Calculated properties

Ga3Al5As7Sb in Cm, Hg substituting for Ga (site 2 of 3), 1 in 6 by PBEsol+D3 (remark: doubtful: it includes the strain energy of another functional's geometry) => substitution energy 1.27 eV
BeNa₂GeCl₆ in R3 by PBEsol => shear modulus (Hill average) 6.37 GPa, Young's modulus (Hill average) 16.84 GPa, elastic constant C11 28.48 GPa, elastic constant C12 13.14 GPa, elastic constant C13 11.19 GPa, elastic constant C33 17.91 GPa
Mo₄WSi₃ in I4/mcm, (101) surface plane, 8.7 Å film by MVS => density of states within about 0.2 eV of the Fermi level 0.740 states/eV per atom
SnZnAg₂O₄ in Pc by PBEsol => volume 14.8 Å³ per atom
HfTi2C3 in I4/mmm by PBEsol (remark: without LO-TO splitting) => highest zone-center phonon frequency 676 cm⁻¹
Ir₃V in Pm-3m, Mg substituting for vanadium, 25% Mg by r2SCAN => density of states within about 0.4 eV of the Fermi level 0.680 states/eV per atom
MoSTe in P-6m2, neutral S vacancy, 54-atom cell by LDA => net spin moment of the cell 0.006 μB, largest spin moment on one atom 0.000 μB
TiCaF₆ in C2/m, Sr substituting for Ca, 1 in 4 by r2SCAN (remark: doubtful: the cells may differ in a second way, such as a distortion that only some of them made, so their differences needn't come from the stated change) => substitution energy 0.08 eV
Sc8RuCu2 in C2/m, (110) surface, 4.5 Å film by rev-vdW-DF2 => density of states within about 0.2 eV of the Fermi level 1.395 states/eV per atom
Pt₂Ni₂GeTi in P4mm by TPSS (remark: doubtful: the average over energy may be far from the value at the Fermi level itself, and can even change the other way) => density of states within about 0.4 eV of the Fermi level 0.460 states/eV per atom
SnSb₂Te₄ in R-3m, Ru substituting for Sb, 1 in 8 by PET-OMat-S (machine-learned potential) (remark: doubtful: it includes the strain energy of another functional's geometry) => substitution energy 0.75 eV
Au₂La in Imma by r2SCAN+D3(BJ)+SOC => density of states within about 0.2 eV of the Fermi level 0.734 states/eV per atom
CaPtAs in P-6m2 by HSE06 => density of states within about 0.2 eV of the Fermi level 0.347 states/eV per atom, mean Fermi velocity 8.156 10⁵ m/s
Zn₄CdSe₄Te in R3m, (11-20) surface plane, 4.1 Å film by r2SCAN => electron affinity 3.22 eV
TiHfN in C2/m, (001) surface plane, 19.4 Å film by PBEsol => surface energy 2.13 J/m²
TiNb2CN2 in I4/mmm by MACE-MPA-0 (machine-learned potential) => shear modulus (Hill average) 95.83 GPa, Young's modulus (Hill average) 258.5 GPa, elastic constant C11 476.3 GPa, elastic constant C12 297.3 GPa, elastic constant C13 147.1 GPa, elastic constant C33 456.2 GPa
In₃NiRh₂Y₃ in P-62m, (10-10) surface plane, 19.3 Å film by PBEsol => work function 3.37 eV
Nb₂TiZnO₈ in P2, Al substituting for Zn, 1 in 4 by r2SCAN => net spin moment of the cell 1 μB, largest spin moment on one atom 0.153 μB
TiHf₂Se₂Te₄, As substituting for Te (next to 3 Hf) in a sheet, 1 in 12 by PBEsol => work function 5.08 eV
TaNb5Mo6 in Immm, (001) surface, 6.8 Å film by vdW-DF3-opt1 (remark: doubtful: it includes the strain energy of another functional's geometry) => surface energy 3.00 J/m²
Al₂Ca₃O₆ in I4/mmm, Se substituting for O (next to 1 Al), 1 in 30 by CAM-B3LYP => calculated widest gap near the Fermi level 7.527 eV, calculated gap between filled and empty levels 7.527 eV
Ir₂TbB₂ in Fddd, (100) surface plane, 4.4 Å film by PBEsol => net magnetic moment 1.20 μB per atom
Zr₂Hf₅N₂ in C2/m, (010) surface plane, 6.6 Å film by r2SCAN+SOC => density of states within about 0.2 eV of the Fermi level 0.819 states/eV per atom
In₆Ag₇ in R-3m by PBEsol => volume 20.0 Å³ per atom